DFT results

* CrB-type YSi, r2SCAN-optimized geometry with lattice parameters c < a < b: PBEsol + Boltzmann transport with a constant mean free path (remark: not checked against measurements) transverse orbital magnetoresistance ratio averaged over three axes for field times mean free path of 100 T nm 0.64 %, transverse orbital magnetoresistance ratio averaged over three axes for field times mean free path of 1000 T nm 30 %, three-axis-averaged longitudinal orbital magnetoresistance at Bλ = 100 T·nm 0.35 %, three-axis-averaged longitudinal orbital magnetoresistance at Bλ = 1000 T·nm 18 %
* Au5Sn (R32, no. 155), r2SCAN-relaxed structure: r2SCAN + Boltzmann transport with a constant mean free path (remark: not checked against measurements) transverse orbital magnetoresistance ratio averaged over three axes for field times mean free path of 100 T nm 2.3 %, transverse orbital magnetoresistance ratio averaged over three axes for field times mean free path of 1000 T nm 52 %, three-axis-averaged longitudinal orbital magnetoresistance at Bλ = 100 T·nm 1.2 %, three-axis-averaged longitudinal orbital magnetoresistance at Bλ = 1000 T·nm 31 %
* La2Zn5Sn (Cmcm), r2SCAN structure, axes a < c < b: r2SCAN + Boltzmann transport with a constant mean free path (remark: not checked against measurements) transverse orbital magnetoresistance ratio averaged over three axes for field times mean free path of 100 T nm 3.1 %, transverse orbital magnetoresistance ratio averaged over three axes for field times mean free path of 1000 T nm 74 %, three-axis-averaged longitudinal orbital magnetoresistance at Bλ = 100 T·nm 1.6 %, three-axis-averaged longitudinal orbital magnetoresistance at Bλ = 1000 T·nm 32 %
* Pd2Al (Pnma, no. 62), r²SCAN geometry, b < a < c setting: PBEsol + Boltzmann transport with a constant mean free path (remark: not checked against measurements) transverse orbital magnetoresistance ratio averaged over three axes for field times mean free path of 100 T nm 1.6 %, transverse orbital magnetoresistance ratio averaged over three axes for field times mean free path of 1000 T nm 40 %, three-axis-averaged longitudinal orbital magnetoresistance at Bλ = 100 T·nm 1.1 %, three-axis-averaged longitudinal orbital magnetoresistance at Bλ = 1000 T·nm 24 %
* LaAg3Al2 (P6/mmm, no. 191), r2SCAN-relaxed structure: r2SCAN + Boltzmann transport with a constant mean free path (remark: not checked against measurements) transverse orbital magnetoresistance ratio averaged over three axes for field times mean free path of 100 T nm 1.9 %, transverse orbital magnetoresistance ratio averaged over three axes for field times mean free path of 1000 T nm 51 %, three-axis-averaged longitudinal orbital magnetoresistance at Bλ = 100 T·nm 0.93 %, three-axis-averaged longitudinal orbital magnetoresistance at Bλ = 1000 T·nm 18 %
* Y2Rh3Ge (R-3m, no. 166), r2SCAN-relaxed structure: LAK + Boltzmann transport with a constant mean free path (remark: not checked against measurements) transverse orbital magnetoresistance ratio averaged over three axes for field times mean free path of 100 T nm 0.70 %, transverse orbital magnetoresistance ratio averaged over three axes for field times mean free path of 1000 T nm 26 %, three-axis-averaged longitudinal orbital magnetoresistance at Bλ = 100 T·nm 0.44 %, three-axis-averaged longitudinal orbital magnetoresistance at Bλ = 1000 T·nm 19 %
* La3Pt4Zn4 (Immm, no. 71), r2SCAN-relaxed structure, a < b < c: LAK + Boltzmann transport with a constant mean free path (remark: not checked against measurements) transverse orbital magnetoresistance ratio averaged over three axes for field times mean free path of 100 T nm 3.0 %, transverse orbital magnetoresistance ratio averaged over three axes for field times mean free path of 1000 T nm 62 %, three-axis-averaged longitudinal orbital magnetoresistance at Bλ = 100 T·nm 1.6 %, three-axis-averaged longitudinal orbital magnetoresistance at Bλ = 1000 T·nm 23 %
* Hf2CuSb3 (P-4m2, no. 115), r2SCAN-relaxed structure: HSE06 + Boltzmann transport with a constant mean free path (remark: not checked against measurements) transverse orbital magnetoresistance ratio averaged over three axes for field times mean free path of 100 T nm 1.5 %, transverse orbital magnetoresistance ratio averaged over three axes for field times mean free path of 1000 T nm 58 %, three-axis-averaged longitudinal orbital magnetoresistance at Bλ = 100 T·nm 0.40 %, three-axis-averaged longitudinal orbital magnetoresistance at Bλ = 1000 T·nm 5.7 %
* Al4Ca (I4/mmm, no. 139), r2SCAN-relaxed structure: LAK + Boltzmann transport with a constant mean free path (remark: not checked against measurements) transverse orbital magnetoresistance ratio averaged over three axes for field times mean free path of 100 T nm 4.0 %, transverse orbital magnetoresistance ratio averaged over three axes for field times mean free path of 1000 T nm 86 %, three-axis-averaged longitudinal orbital magnetoresistance at Bλ = 100 T·nm 2.2 %, three-axis-averaged longitudinal orbital magnetoresistance at Bλ = 1000 T·nm 29 %
* Heusler Ni2CuSb, r2SCAN-relaxed structure: PBEsol + Boltzmann transport with a constant mean free path (remark: not checked against measurements; the lattice has imaginary phonons at 295 K in one or more functionals) transverse orbital magnetoresistance ratio averaged over three axes for field times mean free path of 100 T nm 0.39 %, transverse orbital magnetoresistance ratio averaged over three axes for field times mean free path of 1000 T nm 14 %, three-axis-averaged longitudinal orbital magnetoresistance at Bλ = 100 T·nm 0.20 %, three-axis-averaged longitudinal orbital magnetoresistance at Bλ = 1000 T·nm 7.4 %
* α-NiAs2, r2SCAN-relaxed structure, a < b < c: PBEsol + Boltzmann transport with a constant mean free path (remark: not checked against measurements) transverse orbital magnetoresistance ratio averaged over three axes for field times mean free path of 100 T nm 3.4 %, transverse orbital magnetoresistance ratio averaged over three axes for field times mean free path of 1000 T nm 100 %, three-axis-averaged longitudinal orbital magnetoresistance at Bλ = 100 T·nm 1.1 %, three-axis-averaged longitudinal orbital magnetoresistance at Bλ = 1000 T·nm 16 %
* Pd5HgAs (P4/mmm, no. 123), r2SCAN-relaxed structure: r2SCAN + Boltzmann transport with a constant mean free path (remark: not checked against measurements) transverse orbital magnetoresistance ratio averaged over three axes for field times mean free path of 100 T nm 1.8 %, transverse orbital magnetoresistance ratio averaged over three axes for field times mean free path of 1000 T nm 44 %, three-axis-averaged longitudinal orbital magnetoresistance at Bλ = 100 T·nm 0.80 %, three-axis-averaged longitudinal orbital magnetoresistance at Bλ = 1000 T·nm 18 %
* NaCl-type ScBi, r2SCAN-relaxed structure: PBEsol + Boltzmann transport with a constant mean free path (remark: not checked against measurements; without dispersion, so weakly bound layers or chains may lie too far apart) transverse orbital magnetoresistance ratio averaged over three axes for field times mean free path of 100 T nm 1.2 %, transverse orbital magnetoresistance ratio averaged over three axes for field times mean free path of 1000 T nm 62 %, three-axis-averaged longitudinal orbital magnetoresistance at Bλ = 100 T·nm 0.10 %, three-axis-averaged longitudinal orbital magnetoresistance at Bλ = 1000 T·nm 2.2 %
* Ta5As4 (I4/m, no. 87), r2SCAN-relaxed structure: PBEsol + Boltzmann transport with a constant mean free path (remark: not checked against measurements) transverse orbital magnetoresistance ratio averaged over three axes for field times mean free path of 100 T nm 2.6 %, transverse orbital magnetoresistance ratio averaged over three axes for field times mean free path of 1000 T nm 61 %, three-axis-averaged longitudinal orbital magnetoresistance at Bλ = 100 T·nm 1.8 %, three-axis-averaged longitudinal orbital magnetoresistance at Bλ = 1000 T·nm 45 %
* YNi12B6 (R-3m), r2SCAN structure: HSE06 + Boltzmann transport with a constant mean free path (remark: not checked against measurements) transverse orbital magnetoresistance ratio averaged over three axes for field times mean free path of 100 T nm 2.4 %, transverse orbital magnetoresistance ratio averaged over three axes for field times mean free path of 1000 T nm 54 %, three-axis-averaged longitudinal orbital magnetoresistance at Bλ = 100 T·nm 1.2 %, three-axis-averaged longitudinal orbital magnetoresistance at Bλ = 1000 T·nm 24 %
* Li2La2Ge3 (Cmcm, no. 63), r2SCAN-relaxed structure, a < c < b: r2SCAN with spin–orbit coupling + Boltzmann transport with a constant mean free path (remark: not checked against measurements) transverse orbital magnetoresistance ratio averaged over three axes for field times mean free path of 100 T nm 9.7 %, transverse orbital magnetoresistance ratio averaged over three axes for field times mean free path of 1000 T nm 240 %, three-axis-averaged longitudinal orbital magnetoresistance at Bλ = 100 T·nm 3.6 %, three-axis-averaged longitudinal orbital magnetoresistance at Bλ = 1000 T·nm 33 %
* La4CoCd (F-43m, no. 216), r2SCAN-relaxed structure: HSE06 + Boltzmann transport with a constant mean free path (remark: not checked against measurements) transverse orbital magnetoresistance ratio averaged over three axes for field times mean free path of 100 T nm 3.2 %, transverse orbital magnetoresistance ratio averaged over three axes for field times mean free path of 1000 T nm 93 %, three-axis-averaged longitudinal orbital magnetoresistance at Bλ = 100 T·nm 0.79 %, three-axis-averaged longitudinal orbital magnetoresistance at Bλ = 1000 T·nm 9.9 %
* Ta2N (P-3m1, no. 164), r2SCAN-relaxed structure: PBEsol + Boltzmann transport with a constant mean free path (remark: not checked against measurements) transverse orbital magnetoresistance ratio averaged over three axes for field times mean free path of 100 T nm 1.4 %, transverse orbital magnetoresistance ratio averaged over three axes for field times mean free path of 1000 T nm 31 %, three-axis-averaged longitudinal orbital magnetoresistance at Bλ = 100 T·nm 0.66 %, three-axis-averaged longitudinal orbital magnetoresistance at Bλ = 1000 T·nm 15 %
* ZrPdGe (Pnma, no. 62), r²SCAN geometry, b < a < c setting: r2SCAN with spin–orbit coupling + Boltzmann transport with a constant mean free path (remark: not checked against measurements; its Fermi surface is small, so slight doping could change this greatly) transverse orbital magnetoresistance ratio averaged over three axes for field times mean free path of 100 T nm 5.9 %, transverse orbital magnetoresistance ratio averaged over three axes for field times mean free path of 1000 T nm 180 %, three-axis-averaged longitudinal orbital magnetoresistance at Bλ = 100 T·nm 0.78 %, three-axis-averaged longitudinal orbital magnetoresistance at Bλ = 1000 T·nm 8.7 %
* CaCu5-type LaCu5, r2SCAN-relaxed structure: HSE06 + Boltzmann transport with a constant mean free path (remark: not checked against measurements) transverse orbital magnetoresistance ratio averaged over three axes for field times mean free path of 100 T nm 2.2 %, transverse orbital magnetoresistance ratio averaged over three axes for field times mean free path of 1000 T nm 54 %, three-axis-averaged longitudinal orbital magnetoresistance at Bλ = 100 T·nm 0.98 %, three-axis-averaged longitudinal orbital magnetoresistance at Bλ = 1000 T·nm 17 %
* Hf3As2 (Pnma), r2SCAN structure, axes b < c < a: PBEsol + Boltzmann transport with a constant mean free path (remark: not checked against measurements) transverse orbital magnetoresistance ratio averaged over three axes for field times mean free path of 100 T nm 2.9 %, transverse orbital magnetoresistance ratio averaged over three axes for field times mean free path of 1000 T nm 54 %, three-axis-averaged longitudinal orbital magnetoresistance at Bλ = 100 T·nm 1.2 %, three-axis-averaged longitudinal orbital magnetoresistance at Bλ = 1000 T·nm 18 %
* A15 Zr3Au (Pm-3n), r2SCAN structure: PBEsol + Boltzmann transport with a constant mean free path (remark: not checked against measurements) transverse orbital magnetoresistance ratio averaged over three axes for field times mean free path of 100 T nm 2.1 %, transverse orbital magnetoresistance ratio averaged over three axes for field times mean free path of 1000 T nm 49 %, three-axis-averaged longitudinal orbital magnetoresistance at Bλ = 100 T·nm 0.81 %, three-axis-averaged longitudinal orbital magnetoresistance at Bλ = 1000 T·nm 11 %
* InP3 (R-3m, no. 166), r2SCAN-relaxed structure: HSE06 + Boltzmann transport with a constant mean free path (remark: not checked against measurements) transverse orbital magnetoresistance ratio averaged over three axes for field times mean free path of 100 T nm 1.9 %, transverse orbital magnetoresistance ratio averaged over three axes for field times mean free path of 1000 T nm 97 %, three-axis-averaged longitudinal orbital magnetoresistance at Bλ = 100 T·nm 0.37 %, three-axis-averaged longitudinal orbital magnetoresistance at Bλ = 1000 T·nm 4.0 %
* Hf3Ni4Ge4 (Immm, no. 71), r2SCAN-relaxed structure, a < b < c: r2SCAN + Boltzmann transport with a constant mean free path (remark: not checked against measurements) transverse orbital magnetoresistance ratio averaged over three axes for field times mean free path of 100 T nm 2.0 %, transverse orbital magnetoresistance ratio averaged over three axes for field times mean free path of 1000 T nm 65 %, three-axis-averaged longitudinal orbital magnetoresistance at Bλ = 100 T·nm 0.58 %, three-axis-averaged longitudinal orbital magnetoresistance at Bλ = 1000 T·nm 11 %